| crystal | symmetry | system | theory | remark | result |
|---|---|---|---|---|---|
| 3C-SiC | No. 216 | substitutional N on the C site, charge +1, no free-carrier scattering, 1e20 defects/cm³ | r2SCAN + T-matrix and Boltzmann transport | this method missed its lab check on dopants that give free carriers; the defect's scattering is probably a little low; the change in the bonds probably reaches beyond the atoms calculated | mean inverse phonon lifetime at 2 THz from defect-induced force-constant changes alone 0.0015 ns⁻¹; mean inverse phonon lifetime at 3 THz from defect-induced force-constant changes alone 0.0091 ns⁻¹; mean inverse phonon lifetime at 4 THz from defect-induced force-constant changes alone 0.037 ns⁻¹; mean inverse phonon lifetime at 6 THz from defect-induced force-constant changes alone 0.31 ns⁻¹; mean inverse phonon lifetime at 8 THz from defect-induced force-constant changes alone 1.7 ns⁻¹; mean inverse phonon lifetime at 12 THz from defect-induced force-constant changes alone 11 ns⁻¹ |
| MgO | - | substitutional Ag on the Mg site, charge -1, no free-carrier scattering, 1e20 defects/cm³ | PBEsol (partly with r2SCAN force constants) + T-matrix and Boltzmann transport | the same calculation in r2SCAN missed its lab check on dopants that give free carriers; the defect's scattering is probably a little low | mean inverse phonon lifetime at 2 THz from defect-induced force-constant changes alone 0.30 ns⁻¹; mean inverse phonon lifetime at 3 THz from defect-induced force-constant changes alone 1.6 ns⁻¹; mean inverse phonon lifetime at 4 THz from defect-induced force-constant changes alone 5.9 ns⁻¹; mean inverse phonon lifetime at 6 THz from defect-induced force-constant changes alone 130 ns⁻¹; mean inverse phonon lifetime at 8 THz from defect-induced force-constant changes alone 110 ns⁻¹; mean inverse phonon lifetime at 12 THz from defect-induced force-constant changes alone 170 ns⁻¹ |
| ZnInGaO4 | No. 160 | substitutional Sb on the Zn site, ordered model, charge +3, no free-carrier scattering, 1e20 defects/cm³ | PBEsol (partly with r2SCAN force constants) + T-matrix and Boltzmann transport | the same calculation in r2SCAN missed its lab check on dopants that give free carriers; the defect's scattering is probably a little low; the real, disordered material conducts heat much less well | mean inverse phonon lifetime at 0.5 THz from defect-induced force-constant changes alone 0.071 ns⁻¹; mean inverse phonon lifetime at 1 THz from defect-induced force-constant changes alone 1.2 ns⁻¹; mean inverse phonon lifetime at 1.5 THz from defect-induced force-constant changes alone 7.8 ns⁻¹; mean inverse phonon lifetime at 2 THz from defect-induced force-constant changes alone 59 ns⁻¹; mean inverse phonon lifetime at 3 THz from defect-induced force-constant changes alone 63 ns⁻¹; mean inverse phonon lifetime at 4 THz from defect-induced force-constant changes alone 91 ns⁻¹ |
| wurtzite AlN | P63mc | interstitial Ta, charge +5, no free-carrier scattering, 1e20 defects/cm³ | r2SCAN + T-matrix and Boltzmann transport | this method missed its lab check on dopants that give free carriers; the defect's scattering is probably a little low | mean inverse phonon lifetime at 2 THz from defect-induced force-constant changes alone 0.86 ns⁻¹; mean inverse phonon lifetime at 3 THz from defect-induced force-constant changes alone 7.2 ns⁻¹; mean inverse phonon lifetime at 4 THz from defect-induced force-constant changes alone 63 ns⁻¹; mean inverse phonon lifetime at 6 THz from defect-induced force-constant changes alone 160 ns⁻¹; mean inverse phonon lifetime at 8 THz from defect-induced force-constant changes alone 270 ns⁻¹; mean inverse phonon lifetime at 12 THz from defect-induced force-constant changes alone 410 ns⁻¹ |
| ZnO | - | substitutional C on the O site, neutral, 2 unpaired electrons, 1e20 defects/cm³ | r2SCAN + T-matrix and Boltzmann transport | this method missed its lab check; leaves out scattering by the defect's spin or reorientation; the change in the bonds probably reaches beyond the atoms calculated; the longest shear waves are probably too slow | mean inverse phonon lifetime at 0.5 THz from defect-induced force-constant changes alone 0.18 ns⁻¹; mean inverse phonon lifetime at 1 THz from defect-induced force-constant changes alone 1.9 ns⁻¹ |
| C | Fd-3m | Te on C's site, charge +2, no free-carrier scattering, 1e20 defects/cm³ | HSE06 (partly with r2SCAN force constants) + T-matrix and Boltzmann transport | the same calculation in r2SCAN missed its lab check on dopants that give free carriers; from a small supercell, whose images affect the defect strongly | mean inverse phonon lifetime at 4 THz from defect-induced force-constant changes alone 0.19 ns⁻¹; mean inverse phonon lifetime at 6 THz from defect-induced force-constant changes alone 1.0 ns⁻¹; mean inverse phonon lifetime at 8 THz from defect-induced force-constant changes alone 3.7 ns⁻¹; mean inverse phonon lifetime at 12 THz from defect-induced force-constant changes alone 29 ns⁻¹; mean inverse phonon lifetime at 16 THz from defect-induced force-constant changes alone 160 ns⁻¹; mean inverse phonon lifetime at 24 THz from defect-induced force-constant changes alone 96 ns⁻¹ |
| monoclinic Ga2O3 | - | substitutional H on the O site, threefold (two tetrahedral Ga neighbors) O site, charge +1, no free-carrier scattering, 1e20 defects/cm³ | r2SCAN + T-matrix and Boltzmann transport | this method missed its lab check on dopants that give free carriers; the defect's scattering is probably a little low | mean inverse phonon lifetime at 1.5 THz from defect-induced force-constant changes alone 0.88 ns⁻¹; mean inverse phonon lifetime at 2 THz from defect-induced force-constant changes alone 3.1 ns⁻¹; mean inverse phonon lifetime at 3 THz from defect-induced force-constant changes alone 45 ns⁻¹; mean inverse phonon lifetime at 4 THz from defect-induced force-constant changes alone 48 ns⁻¹; mean inverse phonon lifetime at 6 THz from defect-induced force-constant changes alone 55 ns⁻¹ |